Computed values

LiO$_2$Ti [#166], using the LiAlO$_2$ cell parameters
functional: rev-vdW-DF2
density of states within about 0.2 eV of the Fermi energy: 0.355 states/eV per atom
average Fermi velocity: 4.255 10⁵ m/s

ordered SnS$_{0.5}$Te$_{1.5}$ [#156]
functional: rev-vdW-DF2
density of states within about 0.2 eV of the Fermi energy: 0.533 states/eV per atom

PbGe [P63/mmc]
functional: r2SCAN
density of states within about 0.2 eV of the Fermi energy: 0.555 states/eV per atom
average Fermi velocity: 10.25 10⁵ m/s
structural energy difference relative to the I$\bar{4}$m2 form: 13.27 meV/atom

CoPtSi$_2$ [#4], (010) biaxial strain, ε = +2.25%
functional: PBE
density of states within about 0.2 eV of the Fermi energy: 0.379 states/eV per atom
strain energy E$_s$: 4.899 meV/atom
avg. in-plane stress (+ = tension): 2.278 GPa

fcc Ca [#225]
functional: RPBE
density of states within about 0.2 eV of the Fermi energy: 1.319 states/eV per atom

AsIrPPb [#156], (0001) biaxial strain, ε = -2%
functional: PBEsol
density of states within about 0.2 eV of the Fermi energy: 0.552 states/eV per atom
average Fermi velocity: 5.653 10⁵ m/s
strain energy E$_s$: 7.817 meV/atom
avg. in-plane stress (+ = tension): -2.408 GPa

La$_3$Tl [#221], (001) biaxial strain, ε = -2.4%
functional: PBEsol
density of states within about 0.2 eV of the Fermi energy: 1.262 states/eV per atom
average Fermi velocity: 2.914 10⁵ m/s
strain energy E$_s$: 6.410 meV/atom
avg. in-plane stress (+ = tension): -1.597 GPa

MgSnAs2 [R3m], -1.5% uniaxial strain along [0001]
functional: LDA
remark: doubtful
density of states within about 0.2 eV of the Fermi energy: 0.095 states/eV per atom